Computed values

Compound	Symmetry	Case	Functional	Remark	Result	measured
Sr2LaTaO6	C2/m	-	SevenNet-0 (machine-learned potential)	-	atomic volume 16 Å³ per atom	-
ScRu3C	Pm-3m	-	PBEsol+DMFT	-	maximum dynamically screened moment of a d shell in the paramagnetic state 0.088 μB; largest instantaneous d-shell moment m_inst 1.523 μB; ratio of the quasiparticle effective mass to the band mass 1.179	-
cubic ordered Cd0.75Zn0.25Te	No. 215	-	r2SCANh	-	theoretical band gap 1.8 eV	-
tetragonal SrRhAl4Si2	No. 123	-	PET-OMAD-S (machine-learned potential)	-	atomic volume 18 Å³ per atom	-
trigonal In4P2AsSb	No. 156	ε_biax = -1% in the (0001) plane	DFT-r2SCAN	-	cell length a 4.272 Å; unit-cell edge length c 14.31 Å; ρ 5.272 g/cc; mean NN distance 2.609 Å; minimum first-shell distance around Sb 2.734 Å; longest Sb bond length in the first coordination shell 2.829 Å	-
cubic TiTaMoIr	No. 216	-	TPSS	-	atomic volume 16 Å³ per atom	-
rhombohedral ordered Cd0.8Mg0.2Te	No. 166	-	GAM	-	near-Fermi-level density of states (DOS, window half-width ≈ 0.2 eV) 0.480 states/eV per atom	-
K2NiF4-type K2ZnF4	-	-	DFT (LDA)	doubtful: it includes the strain energy of another functional's geometry	formation energy per atom -2.8 eV/atom	-
Sr2Ni2GaGe	P4mm	-	PBEsol+SOC	-	near-Fermi-level density of states (DOS, window half-width ≈ 0.2 eV) 0.790 states/eV per atom	-
tetragonal Zr3ScAg4	No. 107	-	DFT-HSE06	-	formation energy per atom -0.1 eV/atom	-
cubic CsRbS	No. 216	-	DFT-PBEsol	-	electron effective mass 0.34 m_e	-
tetragonal rutile VO2	-	-	SCAN+rVV10	-	magnetization M 0.3 μB per atom	-
tetragonal Pd2AgZn	No. 123	in the Au2AgZn lattice	DFT-PBEsol	doubtful	Fermi velocity averaged over the Fermi surface 9.329 10⁵ m/s	-
tetragonal Si5C	No. 119	ε_biax = +0.75% in the (001) plane	DFT-PBEsol	-	near-Fermi-level density of states (DOS, window half-width ≈ 0.2 eV) 0.060 states/eV per atom; energy difference ΔE with respect to the unstrained lattice 1.102 meV/atom; half-trace of the in-plane stress tensor (compression negative) 1.474 GPa	-
magnetite (Fe3O4)	Fd-3m	at 5 GPa	DFT-r2SCAN	doubtful: the run may have ended in a false, metastable or unconverged electronic or spin state	maximum atom-resolved spin moment 3.953 μB	Fe3O4 (Fd-3m) at ambient pressure: ordered moment = 3.82 μB (single crystal, for Fe, 298 K, A (tetrahedral) site, 1.2% Ti, room temperature uncertain)
orthorhombic Sc3SeO2	No. 71	-	HISS+SOC	-	atomic volume 14 Å³ per atom	-